## Cu2ZnSiS3Te (010) surface (space group Cm, monoclinic), 11.3 Å film
DFT (PBEsol) results
calculated bandgap: 1.5 eV

## GaAl4PAs4 (space group Cm, monoclinic)
hybrid DFT (HSE06) results
calculated largest gap near EF: 2.078 eV
calculated HOMO-LUMO gap: 2.078 eV

## Sn4S3Se4Te (space group Pm), neutral S-on-Se antisite (site 2 of 4), 24-atom cell, from the pure elements
PET-OMAD-S+D3(BJ) (machine-learned potential) results
defect formation enthalpy ΔHf: -0.3 eV

## MgAl2GeO6 (space group C2/c, monoclinic)
MACE-MPA-0 (machine-learned potential) results
lowest zone-center optical phonon frequency (negative if imaginary): 69.22 cm⁻¹

## TiNiAl2 (11-20) surface (space group P3m1, trigonal), 5.6 Å film
BEEF-vdW results
WF: 3.9 eV

## Ba2Al (space group I4/mmm, tetragonal), Zn replacing Al (Zn(Al)), 1 in 9
DFT (r2SCAN) results
a-axis length: 4.242 Å
lattice parameter c: 15.14 Å
average distance from the dopant site to its 8 nearest neighbors: 3.525 Å
change in cell volume per atom: -0.215 %

## PdAg3 (space group P6_3/mmc, hexagonal)
DFT (r2SCAN) results
a-axis length: 5.725 Å
lattice parameter c: 4.686 Å
mass per unit volume: 10.74 g cm⁻³
⟨dNN⟩: 2.846 Å
minimum distance between any two atoms: 2.841 Å

## Cu6InO8 (space group I4/mmm, tetragonal)
hybrid DFT (HSE06) results
DOS near EF (about ±0.4 eV): 0.327 states/eV per atom

## Sn2GeSi4C3 (space group Cm, monoclinic)
DFT (LDA) results
DOS near EF (about ±0.4 eV): 0.182 states/eV per atom

## RhCo (100) surface (space group I4_1/amd, tetragonal), 5.4 Å film
DFT (PBEsol) results
total magnetic moment per atom: 1.2 μB per atom

## ScRuNiSi2 (100) surface (space group I-4m2, tetragonal), 11.5 Å film
HSE12s results
DOS near EF (about ±0.2 eV): 0.343 states/eV per atom

## Pd3Ag2Sn (010) surface (space group Cmmm, orthorhombic), 18.4 Å film
optB86b-vdW results
DOS near EF (about ±0.2 eV): 0.267 states/eV per atom